r²SCAN gives TiPd2Pt3 (Cmmm) a bulk elastic modulus of 230 GPa.
r²SCAN predicts that Cu4GaSn (Cmcm) has a V/N of 14.2 A^3/atom.
r2SCAN+rVV10 gives C15H21BrO2 (P2_1) an energy spacing of the two uppermost valence bands of 0.00 eV.
r²SCAN gives Li4CeNp3S8 (R-3m) a conduction-band density-of-states effective mass of 0.44 m₀, a CB effective density of states at 300 K of 7.4e+18 cm⁻³, an energy of the next same-spin conduction band above the lowest conduction band of 0.00 eV, a ΔE from CBM to opposite-spin CBM of 0.44 eV, a density of states effective mass of holes of 19 m₀ and a hole effective density of states (Nv) at 300 K of 2.1e+21 cm⁻³.
r²SCAN predicts that Sc2AgIn5 (Pbam) has a formation energy of -0.41 eV atom⁻¹.
r²SCAN predicts that TmPO4 (I4_1/amd) has a Tm 5d orbital occupancy per atom of 1.2, an occupied Tm 5d band center relative to the valence band maximum of -3.48 eV, a P 3p orbital occupancy per atom of 1.0, an occupied P 3p band center relative to the valence band maximum of -5.11 eV, an O 2p orbital occupancy per atom of 5.0 and an occupied O 2p band center relative to the valence band maximum of -2.67 eV.
r²SCAN predicts that Ag2CdSiSe2S2 (C2) has a shear modulus of 15.8 GPa, an E-modulus of 43.4 GPa, a transverse contraction ratio of 0.37, a calculated density of 5.03 g/cm3, a bulk modulus −V(∂P/∂V) of 56.1 GPa and a universal anisotropy index (5G_V/GR + KV/KR − 6) of 0.51.
r2SCAN+rVV10 predicts that C7H10B2O5 (P-1) has a minimum hydrogen–oxygen bond distance d_min of 0.97 Å, a minimum carbon–hydrogen bond distance d_min of 1.08 Å, a minimum boron–oxygen bond distance d_min of 1.36 Å, a shortest C–C bond length of 1.39 Å and a minimum carbon–oxygen bond distance d_min of 1.40 Å.
r²SCAN gives ZrTa2Mn3 (P4/mmm) a density of states at the Fermi level with spin-orbit coupling of 0.60 per eV per atom and an atomization energy per atom with SOC of 5.09 eV atom⁻¹.
r²SCAN gives Ho5Pt3 (P6_3/mcm) an electron population outside the atomic regions per formula unit of 0.12.
HSE06 gives LiCuGeS3 (P2_1/m) a calculated band-gap energy of 1.12 eV.
r²SCAN gives HfZr4Fe5 (P4/mmm) a ħω_p of 3.59 eV, a r.m.s. Fermi speed of 4.35 ×10⁵ m/s, a ρλ of 18.0 ×10⁻¹⁶ Ω m², a minimum unscreened plasma frequency of 2.85 eV, a plasma frequency along the direction where it is highest of 3.91 eV and a resistivity scaling figure of merit ρλ for the best axis of 15.2 ×10⁻¹⁶ Ω m².
r²SCAN predicts that TaRhGa (P-6m2) has a ħω_p of 5.79 eV, a r.m.s. Fermi speed of 7.08 ×10⁵ m/s, a ρλ of 10.5 ×10⁻¹⁶ Ω m², a minimum unscreened plasma frequency of 4.81 eV, a plasma frequency along the direction where it is highest of 7.36 eV and a resistivity scaling figure of merit ρλ for the best axis of 6.34 ×10⁻¹⁶ Ω m².
r²SCAN gives Tb3Co3Ga (Cmcm) a formation energy of -0.28 eV atom⁻¹.
r²SCAN gives Ra2CmOsO6 (Fm-3m) a conduction-band density-of-states effective mass of 0.94 m₀, a CB effective density of states at 300 K of 2.3e+19 cm⁻³, an energy of the next same-spin conduction band above the lowest conduction band of 1.01 eV, a ΔE from CBM to opposite-spin CBM of 2.63 eV, a hole mass of 2.3 m₀ and a density of states effective mass of holes of 6.8 m₀.
r²SCAN gives Zr2CuGe4 (Cmcm) a principal component of the electric field gradient at the copper site of 1.33 ×10²¹ V/m², a quadrupole asymmetry parameter for copper of 0.01, a magnitude of the Cu quadrupole coupling constant of 7.07 MHz and a frequency of the uppermost Cu NQR line of 3.54 MHz.